First-principles data

compound & system & method & remark & result \\
\hline
clean W(110) & reaction HfCp(NMe2)3 → C11H22HfN3* + H* (by C-H scission; HfCp(NMe2)3 = (cyclopentadienyl)tris(dimethylamido)hafnium) at a full inhibitor layer of butylphosphonic acid (bound by BuPO3H2 → PC4H10O3* + ½ H2; 5.4 per nm²), 1.48 nm² slab cell, gas phase at 10 Pa & transition-state theory on rev-vdW-DF2//r2SCAN+rVV10 & not checked against measurements; a surface atom is drawn up, over an unknown barrier; from a constrained structure, not a true saddle; the final products' energy is unknown; with estimated vibrations & log10 of the net rate per site in s⁻¹, ignoring competing reactions (150 °C) -121.2; log10 of the net rate per site in s⁻¹, ignoring competing reactions (250 °C) -99.4; log10 of the net rate per site in s⁻¹, ignoring competing reactions (350 °C) -84.6 \\
amorphous HfO₂ with 6.7×10¹⁴ OH/cm² & reaction O-H* + HfCl4 → O-HfCl3* + HCl at a full inhibitor layer of pyrrole (bound by pyrrole + OH* → C4H4N* + H2O; 3.3 per nm²), less one molecule per cell,, 1.19 nm² slab cell, gas phase at 10 Pa & transition-state theory on optB88-vdW//r2SCAN+rVV10 & not checked against measurements; one patch of a glass that a learned potential made; with estimated vibrations & log10 of the net rate per site in s⁻¹, ignoring competing reactions (150 °C) -2.7; log10 of the net rate per site in s⁻¹, ignoring competing reactions (250 °C) 0.3; log10 of the net rate per site in s⁻¹, ignoring competing reactions (350 °C) 2.3 \\
amorphous Al₂O₃ with 7.2×10¹⁴ OH/cm² & reaction [C6H5O]* + MoO2Cl2 → Cl* + [C6H5O]MoO2Cl at a full inhibitor layer of phenol (bound by phenol + OH* → C6H5O* + H2O; 3.6 per nm²), less one molecule per cell,, 1.11 nm² slab cell, gas phase at 10 Pa & transition-state theory on HSE06-D3(BJ)//r2SCAN+rVV10 & not checked against measurements; from a constrained structure, not a true saddle; one patch of a glass that a learned potential made; the slab has a lower form; the top may be a constrained point on the way into the layer; with estimated vibrations & log10 of the net rate per site in s⁻¹, ignoring competing reactions (250 °C) -0.3; log10 of the net rate per site in s⁻¹, ignoring competing reactions (400 °C) 0.1; log10 of the net rate per site in s⁻¹, ignoring competing reactions (550 °C) 0.0 \\
a-Si₃N₄ with an areal density of 4.3 per nm² for NH₂ and 4.3 per nm² for NH & reaction N-H* + Ru(EtCp)(dmpd) → N-Ru(dmpd)* + EtCpH (Ru(EtCp)(dmpd) = (2,4-dimethylpentadienyl)(ethylcyclopentadienyl)ruthenium) at a full inhibitor layer of acetylacetone (enol) (bound by Hacac + NH2* → C5H7O2* + NH3; 3.4 per nm²), less one molecule per cell,, 1.16 nm² slab cell, gas phase at 10 Pa & transition-state theory on optB88-vdW//r2SCAN+rVV10 & not checked against measurements; a spectator ligand has slipped on or left its metal; crowded by its periodic images; its edge-sharing tetrahedra may be unusually reactive; one patch of a glass that a learned potential made; the slab has a lower form; with estimated vibrations & log10 of the net rate per site in s⁻¹, ignoring competing reactions (150 °C) -28.6; log10 of the net rate per site in s⁻¹, ignoring competing reactions (250 °C) -23.6; log10 of the net rate per site in s⁻¹, ignoring competing reactions (350 °C) -20.2 \\
clean Cu(111) & reaction MoO2Cl2 → MoO2Cl* + Cl* at a full inhibitor layer of acetylacetone (enol) (bound by Hacac → C5H7O2* + ½ H2; 2.7 per nm²), 1.48 nm² slab cell, gas phase at 10 Pa & transition-state theory on r2SCAN+rVV10 & not checked against measurements; from a constrained structure, not a true saddle; the adsorbed precursor is ionized, so this holds only at about one per cell; the inhibitors move aside, over an unknown barrier; the product can fall back, so it assumes a further step that takes 1 s; the top may be a constrained point on the way into the layer; with estimated vibrations & log10 of the net rate per site in s⁻¹, ignoring competing reactions (250 °C) 4.0; log10 of the net rate per site in s⁻¹, ignoring competing reactions (400 °C) 1.8; log10 of the net rate per site in s⁻¹, ignoring competing reactions (550 °C) -0.8 \\
Cu₂O(100) with bridging OH at an areal density of 5.6/nm², standing in for copper's native oxide & reaction O-H* + Hf(OtBu)4 → O-Hf(OtBu)3* + tBuOH (Hf(OtBu)4 = tetrakis(tert-butoxo)hafnium), 1.43 nm² slab cell, gas phase at 10 Pa & transition-state theory on r2SCAN+rVV10 & this method missed its lab check on sticking probabilities; crowded by its periodic images; includes a rearrangement of the surface & log10 of the net rate per site in s⁻¹, ignoring competing reactions (150 °C) 4.1; log10 of the net rate per site in s⁻¹, ignoring competing reactions (250 °C) 4.0; log10 of the net rate per site in s⁻¹, ignoring competing reactions (350 °C) 3.1; log10 of the net rate per site in s⁻¹, ignoring competing reactions (450 °C) 1.9 \\
amorphous SiO₂ with 4.1×10¹⁴ OH/cm² & reaction OH* + pyrrole → NC4H4* + H2O, 1.45 nm² slab cell, gas phase at 10 Pa & transition-state theory on rev-vdW-DF2//r2SCAN+rVV10 & this method missed its lab check on sticking probabilities; an approximate top, which may be no true saddle; one patch of a glass that a learned potential made; the adsorbed and transition states count from slightly different forms of the surface; the slab has a lower form & log10 of the net rate per site in s⁻¹, ignoring competing reactions (150 °C) -9.7; log10 of the net rate per site in s⁻¹, ignoring competing reactions (250 °C) -7.9; log10 of the net rate per site in s⁻¹, ignoring competing reactions (350 °C) -6.7; log10 of the net rate per site in s⁻¹, ignoring competing reactions (450 °C) -5.8 \\
clean Mo(110) & reaction [C4H9S]* + MoO2(acac)2 → acac* + [C4H9S]MoO2(acac) (MoO2(acac)2 = bis(acetylacetonato)dioxomolybdenum) at a full inhibitor layer of butanethiol (bound by BuSH → C4H9S* + ½ H2; 5.9 per nm²), less one molecule per cell,, 1.54 nm² slab cell, gas phase at 10 Pa & transition-state theory on rev-vdW-DF2//r2SCAN+rVV10 & not checked against measurements; from a constrained structure, not a true saddle; the separated products may be too high; with estimated vibrations & log10 of the net rate per site in s⁻¹, ignoring competing reactions (150 °C) -29.2; log10 of the net rate per site in s⁻¹, ignoring competing reactions (250 °C) -24.6; log10 of the net rate per site in s⁻¹, ignoring competing reactions (350 °C) -21.5 \\
amorphous MoO₃ with 4.1 × 10¹⁴ OH/cm² (model of Mo native oxide) & reaction O-H* + MoO2Cl2 → O-MoO2Cl* + HCl at a full inhibitor layer of (dimethylamino)trimethylsilane (bound by SiMe3(NMe2) + H* → SiC3H9* + C2H7N; 2.7 per nm²), 1.46 nm² slab cell, gas phase at 10 Pa & transition-state theory on optB88-vdW//r2SCAN+rVV10 & not checked against measurements; a surface atom is drawn up, over an unknown barrier; from a constrained structure, not a true saddle; one patch of a glass that a learned potential made; the products lie above the transition state; with estimated vibrations & log10 of the net rate per site in s⁻¹, ignoring competing reactions (250 °C) 0.8; log10 of the net rate per site in s⁻¹, ignoring competing reactions (400 °C) 0.4; log10 of the net rate per site in s⁻¹, ignoring competing reactions (550 °C) 0.2 \\
pristine C54-TiSi₂(001) & reaction Ru(tmm)(CO)3 → Ru(CO)3* + tmm* (Ru(tmm)(CO)3 = tricarbonyl(trimethylenemethane)ruthenium), 1.57 nm² slab cell, gas phase at 10 Pa & transition-state theory on optB88-vdW//r2SCAN+rVV10 & r2SCAN+rVV10 missed its lab check on sticking probabilities; from a constrained structure, not a true saddle; the slab has a lower form; with estimated vibrations & log10 of the net rate per site in s⁻¹, ignoring competing reactions (150 °C) 4.2; log10 of the net rate per site in s⁻¹, ignoring competing reactions (250 °C) 4.2; log10 of the net rate per site in s⁻¹, ignoring competing reactions (350 °C) 4.1; log10 of the net rate per site in s⁻¹, ignoring competing reactions (450 °C) 4.1 \\
clean Ru(0001) & reaction Ru(PhEt)(Et-chd) → Ru(PhEt)* + Et-chd* (Ru(PhEt)(Et-chd) = (1-ethyl-1,4-cyclohexadiene)(ethylbenzene)ruthenium) at a full inhibitor layer of acetic acid (bound by AcOH → C2H3O2* + ½ H2; 7.6 per nm²), 1.57 nm² slab cell, gas phase at 10 Pa & transition-state theory on r2SCAN+rVV10 & not checked against measurements; a structure isn't fully relaxed; a surface atom is drawn up, over an unknown barrier; from a constrained structure, not a true saddle; its electronic state is in doubt; the final products' energy is unknown; with estimated vibrations & log10 of the net rate per site in s⁻¹, ignoring competing reactions (150 °C) -70.8; log10 of the net rate per site in s⁻¹, ignoring competing reactions (250 °C) -57.3; log10 of the net rate per site in s⁻¹, ignoring competing reactions (350 °C) -48.1 \\
amorphous TiO₂ with 4.1×10¹⁴ OH/cm² & reaction O-H* + HfCl4 → O-HfCl3* + HCl at a full inhibitor layer of acetylacetone (enol) (bound by Hacac + OH* → C5H7O2* + H2O; 2.0 per nm²), less one molecule per cell,, 1.46 nm² slab cell, gas phase at 10 Pa & transition-state theory on ωB97M-V//r2SCAN+rVV10 & not checked against measurements; one patch of a glass that a learned potential made; with estimated vibrations & log10 of the net rate per site in s⁻¹, ignoring competing reactions (150 °C) 1.8; log10 of the net rate per site in s⁻¹, ignoring competing reactions (250 °C) 3.7; log10 of the net rate per site in s⁻¹, ignoring competing reactions (350 °C) 4.1 \\
clean TiN(100) & reaction Ru(chd)(CO)3 → C9H7O3Ru* + H* (by C-H scission, on the surface's metal atoms; Ru(chd)(CO)3 = tricarbonyl(1,3-cyclohexadiene)ruthenium) at a full inhibitor layer of pyridine (bound by pyridine → C5H4N* + ½ H2; 4.5 per nm²), 1.78 nm² slab cell, gas phase at 10 Pa & transition-state theory on r2SCAN+rVV10 & not checked against measurements; from a constrained structure, not a true saddle; its electronic state is in doubt; the final products' energy is unknown; with estimated vibrations & log10 of the net rate per site in s⁻¹, ignoring competing reactions (150 °C) -37.5; log10 of the net rate per site in s⁻¹, ignoring competing reactions (250 °C) -30.7; log10 of the net rate per site in s⁻¹, ignoring competing reactions (350 °C) -26.1 \\
Si(100)-2×1:H, with a single H on every dimer atom & reaction Si-H* + Si2H6 → Si-SiH3* + SiH4, 1.18 nm² slab cell, gas phase at 10 Pa & transition-state theory on optB88-vdW//r2SCAN+rVV10 & r2SCAN+rVV10 missed its lab check on sticking probabilities & log10 of the net rate per site in s⁻¹, ignoring competing reactions (150 °C) -20.8; log10 of the net rate per site in s⁻¹, ignoring competing reactions (250 °C) -16.6; log10 of the net rate per site in s⁻¹, ignoring competing reactions (350 °C) -13.8; log10 of the net rate per site in s⁻¹, ignoring competing reactions (450 °C) -11.7 \\
OH-terminated wz-CoO(0001), 5.7 bridge-bonded OH per nm², a model for cobalt's native oxide & reaction [C4H9S]* + MoCl5 → Cl* + [C4H9S]MoCl4 at a full inhibitor layer of butanethiol (bound by BuSH + OH* → C4H9S* + H2O; 5.7 per nm²), 1.40 nm² slab cell, gas phase at 10 Pa & transition-state theory on r2SCAN+rVV10 & not checked against measurements; a higher saddle may lie on the way; from a constrained structure, not a true saddle; in the adsorbed product the ligand only bridges to the surface; its electronic state is in doubt; other bonds change too; the separated products may be too high; with estimated vibrations & log10 of the net rate per site in s⁻¹, ignoring competing reactions (250 °C) -11.2; log10 of the net rate per site in s⁻¹, ignoring competing reactions (400 °C) -8.8; log10 of the net rate per site in s⁻¹, ignoring competing reactions (550 °C) -7.2 \\
AlN(0001), with NH2 on three in four of the top Al atoms and NH3 on the rest, carrying the product of Mo(CO)6 → Mo(CO)5* + CO & reaction Mo(CO)5* + H2 → Mo(CO)5(H2) (which leaves the surface), 1.00 nm² slab cell, gas phase at 10 Pa & transition-state theory on r2SCAN+rVV10 & not checked against measurements; the polar slab has an unscreened field & log10 of the net rate per site in s⁻¹, ignoring competing reactions (150 °C) -6.6; log10 of the net rate per site in s⁻¹, ignoring competing reactions (250 °C) -4.5; log10 of the net rate per site in s⁻¹, ignoring competing reactions (350 °C) -3.0; log10 of the net rate per site in s⁻¹, ignoring competing reactions (450 °C) -1.9 \\